r2SCAN+rVV10 run on Sc-doped wurtzite GaN with Sc on 33.3% of cation sites, filling adjacent (0001) planes one after another, relaxed lattice, Ga32Sc16N48 simulation cell, single ferroelectric domain (remark: not checked against measurements) finished: C11 = 293 GPa, C12 = 124 GPa, C13 = 115 GPa, C33 = 290 GPa, C44 = 58 GPa
B2GP-PLYP-D3(BJ)//ωB97X-D3(BJ) run on ionizing electron collision that splits a free BaH molecule to give H + Ba⁺ + 2e (remark: not checked against measurements) finished: thermochemical threshold at 0 K = 7.04 eV
PBE0-D3(BJ)//ωB97X-D3(BJ) run on the gas-phase dissociation RhH(PF3)4 → RhH(PF3)3 + PF3 (remark: not checked against measurements) finished: bond cleavage energy at 0 K = 1.41 eV
dielectric-dependent range-separated hybrid r2SCAN run on H on S's site in free-standing monolayer 1T-PtS2 finished: stable charge state at midgap Fermi level = 0.00 e, most positive stable charge state = 1 e, lower limit of the stable charge-state range = -1 e
optB88-vdW on rev-vdW-DF2 geometries run on bare Au(111), ordered monolayer of the thiol C12H10S (R-SH → RS* + ½ H2, R = biphenyl-4-yl), 4.58 molecules per nm², 2 per cell (remark: not checked against measurements; noisy by about 0.05 eV; without the herringbone reconstruction) finished: bare-substrate work function = 5.49 eV
PBE0-D3(BJ) run on gaseous RuI3 finished: μ = 0.17 D, ε_HOMO = -7.24 eV, computed ΔE_HOMO-LUMO = 2.67 eV, vibrational zero-point energy = 5.0 kJ/mol, molar entropy in the standard state at 298 K = 402 J/(mol K)
ωB97X-D3(BJ) run on gaseous ScCp3 finished: electric dipole moment = 0.01 D
hybrid DFT (HSE06) run on hafnon (hafnium silicate), pair made of the oxygen vacancy and a nitrogen-for-oxygen substitution (V_O–N_O), charge 0, spin 1/2, about Cs symmetry, nucleus: N with 1 Si at 1.63 Å and 2 Hf at 2.11 Å, part of the defect, 1.63 Å from the atom with the most spin (remark: this charge is never the stable one) finished: ¹⁴N isotropic hyperfine coupling constant = 16.8 MHz, nitrogen-14 anisotropic hyperfine parameter (A∥ − a)/2 = 6.47 MHz, quadrupolar coupling constant C_Q for nitrogen-14 = 1.19 MHz, asymmetry parameter η = 0.30, spin-up minus spin-down electron count in the atom's Voronoi cell = 0.113 electrons, PAW-sphere s spin population of the atom = 0.007 electrons
r2SCAN molecular dynamics run on free sheet of graphene, one impact of a neutral 25 eV Ar atom, incident along the normal, on a line that passes 1.10 Å from C at the top and 1.11 Å from C at the top, slab at 0 K (remark: one trajectory, not a mean) finished: E_kin of the remaining atoms at the final time step (158 fs) = 11.12 eV, ΔE_pot at end of run (158 fs) = 10.21 eV, time-integrated power lost through damping to the surrounding solid at the end of the 158 fs trajectory = 2.00 eV
RPBE//rev-vdW-DF2 run on decomposition of adsorbed CCN to adsorbed CN and adsorbed atomic carbon on Al/Ir-terminated IrAl(110) (remark: not checked against measurements) finished: reaction energy with each species adsorbed separately = 0.32 eV
a collision-limit estimate on ωB97M(2)//PBE0-D3(BJ) run on gas-phase reaction PEt2 → PEt + Et (remark: not checked against measurements) finished: log10(k∞,max/s⁻¹) at 200 °C = -10.8, log10(k∞,max/s⁻¹) at 300 °C = -5.4, log10(k∞,max/s⁻¹) at 400 °C = -1.6
r2SCAN-D4/SMD//B3LYP-D4 with 12 explicit outer waters run on dissociation C4H6O6 ⇌ C4H5O6⁻ + H⁺ in water, ligand, in any protonation state: L-tartrate (remark: the method's mean absolute error on like measurements is 2.0 log units) finished: acid dissociation exponent at 25 °C = 0.4
LAK on r2SCAN geometries run on indium gallium oxide (amorphous, 1 In per 5 Ga), O atom (bonded to 3 Ga; 2.65 Å from the defect) at an O vacancy (charge 0; the missing O was bonded to 3 Ga; nearest metals Ga at 1.5 Å, Ga at 1.8 Å, Ga at 2.1 Å, Ga at 3.2 Å and Ga at 3.5 Å) (remark: such values missed their lab check; a learned potential made the glass) finished: C_Q (e²qQ/h) of ¹⁷O = 6.37 MHz
rev-vdW-DF2 run on H-transfer step from adsorbed CH3CHCH2 to the Mo(111) surface, CH3CHCH2* → CH3CHCH* + H* finished: d(C–H) at the transition state for the bond being cleaved = 1.66 Å, modulus of the imaginary harmonic frequency of the transition structure on a rigid slab = 1063 cm^-1, Bader charge on the adsorbate in the transition state (net) = -0.92 e, zero-point vibrational energy correction to the forward reaction barrier = -0.16 eV
DFT (r2SCAN) run on zb-AlN:La with La on 8.33% of cation sites, fully relaxed, single Al44La4N48 SQS (remark: not checked against measurements) finished: energy relative to the wurtzite phase = 95.3 meV per formula unit
RPBE + dilute-defect thermodynamics with r2SCAN vibrations run on Pt2Al3 (P-3m1), platinum vacancy (V_Pt) (remark: the same calculation in r2SCAN missed its lab check on diffusion in compounds) finished: log10 of the equilibrium defect concentration per lattice site at 400 °C in the stoichiometric crystal = -10.2, log10 of the equilibrium defect site fraction (per lattice site) at 400 °C, 0.2 at.% Al excess = -4.8, log10 of the equilibrium defect site fraction (per lattice site) at 400 °C, 0.2 at.% Pt excess = -17.5
ωB97M-V//ωB97X-D3(BJ) run on the gas-phase dissociative ionization e⁻ + ZnH(NHtBu) → ZnH⁺ + NHtBu + 2 e⁻ (remark: not checked against measurements) finished: thermochemical threshold at 0 K = 11.18 eV
HSE06 on r2SCAN geometries run on amorphous InGaZnO4 cooled from the melt at 270 K/ps, Zn atom (bonded to 4 O at 1.89 to 2.12 Å), pristine, quenched model 1 (remark: such values missed their lab check; a learned potential made the glass) finished: nuclear quadrupole coupling constant C_Q of ⁶⁷Zn = 26.3 MHz
optB88-vdW//rev-vdW-DF2 run on RhSi(011) surface process Si3H8* + F* → SiH3SiH2SiH2* + HF* (terminating layer Si, MnP-type crystal, axis order b < a < c) (remark: not checked against measurements) finished: reaction energy with each species adsorbed separately = 0.51 eV
DFT (r2SCAN) run on Ba-substituted polar orthorhombic HfO2 with Ba on 3.12% of cation sites and 1.56% of the O sites vacant to compensate it, biaxially strained (0%) (001) film, single Hf31BaO63 SQS, coherent polarization reversal by exchange of the polar and nonpolar spacer layers (remark: the same calculation in r2SCAN+rVV10 missed its lab check; real films switch at far lower fields) finished: forward-switching intrinsic E_c, from the steepest gradient of the energy–polarization path = 16.7 MV/cm, homogeneous-switching coercive field from the path's steepest slope, backward = 10.6 MV/cm
CCSD(T)//ωB97X-D3(BJ) run on dissociative electron capture by gaseous SiF2ClI to give SiF2I⁻ and atomic chlorine (remark: not checked against measurements) finished: thermochemical threshold at 0 K = 1.91 eV
ωB97X-D3(BJ) run on gaseous MoCl4(OtBu), name: (tert-butoxo)tetrachloromolybdenum finished: shortest center-to-ligand Mo-Cl distance = 2.268 Å, center-to-ligand d_max(Mo–Cl) = 2.296 Å, Mo-O internuclear distance = 1.737 Å, smallest angle between two Mo–Cl bonds at the same Mo atom = 85 degrees, largest Cl–Mo–Cl bond angle = 156 degrees, minimum bond angle θ(Cl–Mo–O) = 102 degrees
DFT (r2SCAN) run on silicon, interstitial beryllium atom (Be_i), ground-state configuration in each charge state finished: relaxation volume at charge +1, Fermi level at the top of the valence band = 4.9 Å³, defect relaxation volume in charge state +1 at E_F = E_CBM = 2.0 Å³, strain derivative of the defect formation energy, dE_f/dε, for biaxial tension in the (001) plane, q = +1, E_F at the VBM = -37 meV/%, strain sensitivity of the defect formation energy under [110] uniaxial tensile stress, signed minimum over orientations (q = +1, Fermi level at VBM) = -48 meV/%, maximum strain derivative of the defect formation energy over orientations, uniaxial tension along [110], charge state +1, Fermi level at the VBM = 13 meV/%
optB86b-vdW on r2SCAN geometries run on CuAl2 (I4/mcm), Na on Cu's site, rich limits set by the pure elements or spontaneous vacancies, ignoring other compounds (remark: not checked against measurements) finished: dissolution energy of Na from bulk Na (Cu-rich) = 2.77 eV, dissolution energy of Na from bulk Na (Al-rich) = 2.29 eV
harmonic transition-state theory on rev-vdW-DF2 run on reaction IrCp(CO)2* → Ir(CO)2* + (Cp)* on Ir(111) (remark: this method missed its lab check on barriers) finished: log₁₀ of the forward rate constant k_f (s⁻¹) at 200 °C = 9.0, log₁₀ of the forward rate constant k_f (s⁻¹) at 300 °C = 9.7, log₁₀ of the forward rate constant k_f (s⁻¹) at 400 °C = 10.2, base-10 logarithm of the per-site reverse rate constant in s⁻¹ at 300 °C and unit coverages = 7.1, log₁₀ of the surface reaction probability per collision from the gas phase at 300 °C = 0.0
DFT (r2SCAN) run on HZO (P-1), phosphorus-for-hafnium substitution (P_Hf), atomically ordered alloy finished: Q_Bader(P), q = +1 = 3.85 e, Q_Bader(P), q = -1 = 2.33 e
r2SCAN+rVV10 run on TiCl4 + clean bixbyite Y2O3(111) system, molecular adsorption, coverage 0.52 nm⁻² (remark: at best metastable, as a reacted form is lower in r2SCAN+rVV10) finished: surface distortion energy = 1.96 eV, adsorbate deformation energy = 2.88 eV, interaction energy between the distorted adsorbate and distorted surface = -8.54 eV, nonlocal vdW term of the adsorption energy = -0.48 eV, ΔZPE of adsorption = 0.02 eV, highest harmonic vibrational frequency of the adsorbate = 808 cm^-1
optB88-vdW//rev-vdW-DF2 run on HN(CH3)2(ads) on nitrogen-terminated ε-TaN(10-11) (remark: the same calculation in rev-vdW-DF2 missed its lab check on binding energies) finished: harmonic free energy of adsorption at 10 Pa and 200 °C = -0.71 eV, harmonic free energy of adsorption at 10 Pa and 300 °C = -0.45 eV, harmonic free energy of adsorption at 10 Pa and 400 °C = -0.21 eV
RPBE//rev-vdW-DF2 run on dissociation of adsorbed CCC to adsorbed C2 and C on the Al termination of γ-TiAl(110) (remark: the surface itself rearranges; a much lower path may exist) finished: E_TS − E_IS, with the adsorbed reactant as initial state = 1.73 eV
transition-state theory on r2SCAN+rVV10 run on Co native oxide surface model: wurtzite CoO(0001), 5.7 OH/nm², all bridging, reaction [C2H3O2]* + HfCl4 → Cl* + [C2H3O2]HfCl3* at a full inhibitor layer of acetic acid (bound by AcOH + OH* → C2H3O2* + H2O; 5.7 per nm²), 1.40 nm² supercell, gas pressure 10 Pa (remark: not checked against measurements; a higher saddle may lie on the way; an unconfirmed saddle; in the adsorbed product the ligand only bridges to the surface; with estimated vibrations) finished: base-10 logarithm of the reverse rate coefficient in s⁻¹ at 250 °C = 0.6
PBE0-D3(BJ)//ωB97X-D3(BJ) run on the gas-phase ion-pair formation e⁻ + SbH2(vinyl) → SbH2⁻ + C2H3⁺ + e⁻ (remark: not checked against measurements) finished: thermochemical threshold at 0 K = 10.08 eV
DFT (r2SCAN) run on Sc-substituted polar orthorhombic ZrO2 with Sc on 6.25% of cation sites and 1.56% of the O sites vacant to compensate it, uniform cation-plane-crossing switching path through Pbcm (oxygen crosses), (001) film, ε_biax = +3%, one quasirandom Zr30Sc2O63 cell (remark: the same calculation in r2SCAN+rVV10 missed its lab check; real films switch at far lower fields) finished: forward-switching intrinsic E_c, from the steepest gradient of the energy–polarization path = 15.6 MV/cm, homogeneous-switching coercive field from the path's steepest slope, backward = 15.3 MV/cm